{"formula": "tantalum carbide", "sg": "Fm-3m", "case": "Sn replacing C", "xc": "optB86b-vdW on r2SCAN geometries", "remark": "not checked against measurements", "solution energy (against bulk Sn and diamond) [eV]": 8.40}